transition-state theory on r2SCAN+rVV10 predicts that the reaction [C6H15O3Si]* + Hf(NEtMe)4 → NEtMe* + [C6H15O3Si]Hf(NEtMe)3* (Hf(NEtMe)4 = tetrakis(ethylmethylamido)hafnium) at a full inhibitor layer of trimethoxy(propyl)silane (bound by Si(nPr)(OMe)3 → SiC6H15O3* + ½ H2; 1.9 per nm²) on clean (0001) surface of ruthenium (supercell area 1.57 nm², p_gas = 10 Pa) (remark: not checked against measurements; with estimated vibrations) has a log10 of the attempt frequency for reaction from the adsorbed state in s⁻¹ at 250 °C of 9.7 and a log10(k/s⁻¹) from the adsorbed state at 250 °C of -14.5.
r²SCAN gives interstitial O in a stack of amorphous Al₂O₃ between Mo(110) electrodes with 6.2 more O per nm² (interface 1, 3.5 Å from the electrode's outer plane, in the amorphous Al₂O₃ film, 8.9×10¹³ /cm²) (remark: one site in one model; the defect moves or rebonds away from this site; only one void was searched; not checked against measurements) a defect formation energy for electrons exchanged with the electrode Fermi level, with respect to O₂ molecules of -4.77 eV.